We ran vdW-DF-cx on CsKTe3 (Cmc21) and found that its ΔH<sub>f</sub> is -0.84 eV atom⁻¹.

We ran PBEsol on a neutral missing Ir atom (site 3 of 4) in Ir<sub>4</sub>Ta<sub>3</sub>ZrSi<sub>4</sub> (Pm) (24-atom supercell) and found that its N(E) within ~0.4 eV of E<sub>F</sub> is 0.443 states/eV per atom.

When a neutral O interstitial in La7Bi2SbN2 (I4/mmm) (24-atom cell, from the pure elements) is calculated with MACE-MPA-0 (machine-learned potential), the E<sub>f</sub> is -4.38 eV.

When Al<sub>5</sub>RuMo<sub>2</sub> (P4/mmm) is calculated with HSE06, the N(E) within ~0.4 eV of E<sub>F</sub> is 0.471 states/eV per atom.